First-principles data

PBEsol predicts that monoclinic Cs<sub>2</sub>RbInI<sub>4</sub> (space group P2/m) has a formation energy per atom of -1.39 eV per atom.
PBEsol predicts that cubic HfRuCoAl (space group F-43m) has a formation energy per atom of -0.67 eV per atom.
MACE-MPA-0 (machine-learned potential) predicts that monoclinic BaBeSnO<sub>4</sub> (space group Cm) has a formation energy per atom of -2.37 eV per atom.
PBEsol gives hexagonal CuZnIn<sub>2</sub> (space group P6<sub>3</sub>/mmc) a formation energy per atom of 0.09 eV per atom.
vdW-DF gives rhombohedral MgPb<sub>2</sub>Sn<sub>2</sub>Se<sub>5</sub> (space group R3m) a formation energy per atom of -0.74 eV per atom.
SevenNet-l3i5 (machine-learned potential) predicts that orthorhombic TiNbNi (space group Fmmm) has a formation energy per atom of -0.28 eV per atom.
PET-OMAD-S (machine-learned potential) predicts that trigonal ScZn<sub>2</sub> (space group P-3m1) has a formation energy per atom of -0.34 eV per atom.
LDA predicts that orthorhombic Pb<sub>4</sub>SeS<sub>2</sub>Te (space group Pmmm) (remark: doubtful: it includes the strain energy of another functional's geometry) has a formation energy per atom of -0.45 eV per atom.
PBEsol predicts that rhombohedral CaAu<sub>2</sub>Si (space group R-3m) has a formation energy per atom of -0.47 eV per atom.
r2SCAN predicts that Ta2Nb2Mo3Pt (space group Pmmm) has a formation energy per atom of -0.29 eV per atom.
r2SCAN+rVV10 gives SnVAsO6 (space group P312) (remark: not the ground state) a formation energy per atom of -1.90 eV per atom.
r2SCAN+rVV10 gives triclinic Zr<sub>2</sub>TaNb<sub>5</sub>O<sub>12</sub> (space group P1) (remark: doubtful: it includes the strain energy of another functional's geometry) a formation energy per atom of -2.95 eV per atom.